Simulation summary

When LiFeAs (P4/nmm) is calculated with r2SCAN meta-GGA, the calculated electronic band gap is 0.00 eV.

We ran DD-r2SCANH with spin-orbit coupling on Mg3ZnSe4 (P-43m) and found that its calculated electronic band gap is 3.92 eV.

We ran HSE06 hybrid DFT on Ca₂₃MgGe₄O₃₂ (Cmmm) and found that its calculated electronic band gap is 4.40 eV.

We ran r2SCAN meta-GGA on Hf₃Ir₄Al₈ (Fm3̄m) and found that its calculated electronic band gap is 0.00 eV.

When ErBiO3 (R3c) is calculated with HSE06 hybrid DFT (remark: 4f levels left out), the calculated electronic band gap is 4.44 eV.

We ran r2SCAN meta-GGA on V₅₄B (P4/mmm) (non-spin-polarized) and found that its calculated electronic band gap is 0.00 eV.

We ran an optimally tuned hybrid with spin-orbit coupling on SbAs₃Se₆ (P1̄) and found that its calculated electronic band gap is 1.94 eV.

When SrZrO3 (Cmcm) is calculated with HSE06 hybrid DFT, the calculated electronic band gap is 5.11 eV.

When BiScO4 (I41md) is calculated with HSE06 hybrid DFT, the calculated electronic band gap is 1.36 eV.

When HgP2 (P43212) is calculated with DD-r2SCANH with spin-orbit coupling, the calculated electronic band gap is 1.76 eV.

When Er₂GeS (I4₁/amd) is calculated with HSE06 hybrid DFT (remark: 4f levels left out), the calculated electronic band gap is 0.00 eV.

When ZrSnF₆ (P2/c) is calculated with HSE06 hybrid DFT, the calculated electronic band gap is 5.04 eV.

We ran HSE06 hybrid DFT on K2Ga4O7 (P-31m) and found that its calculated electronic band gap is 4.89 eV.

We ran r2SCAN+U+rVV10 on NiS₂O₆F₂ (R3̄) and found that its calculated electronic band gap is 4.58 eV.

When realgar (arsenic monosulfide) is calculated with G0W0 with spin-orbit coupling, the calculated electronic band gap is 2.69 eV. When As4S4 (P21/c) is measured, the band gap is 2.5 eV (realgar).

When TcFe₃Ga₂ (Cmmm) is calculated with r2SCAN meta-GGA, the calculated electronic band gap is 0.00 eV.

When La₃CuSiS₇ (P6₃) is calculated with HSE06 hybrid DFT, the calculated electronic band gap is 2.66 eV.

We ran HSE06 hybrid DFT on chrysoberyl (beryllium aluminium oxide) and found that its calculated electronic band gap is 8.34 eV. Experimentally, it has a band gap of 9.0 eV (approximate value).

When In7AlSb8 (F-43m) is calculated with HSE06 hybrid DFT, the calculated electronic band gap is 0.49 eV.

When gamma-indium sesquiselenide is calculated with r2SCANh, the calculated electronic band gap is 2.11 eV. Experimentally, it has a band gap of 1.81 eV (γ).

We ran HSE06 hybrid DFT on Ba₃FeNb₂O₉ (P3̄m1) and found that its calculated electronic band gap is 1.27 eV.

When SrGaP (P4/nmm) is calculated with HSE06 hybrid DFT, the calculated electronic band gap is 0.00 eV.

When Cs2Mg2Te3 (C2/m) is calculated with HSE06 hybrid DFT, the calculated electronic band gap is 2.53 eV.

We ran DD-r2SCANH with spin-orbit coupling on LiZn₂AlSe₄ (I4̄2m) and found that its calculated electronic band gap is 3.57 eV.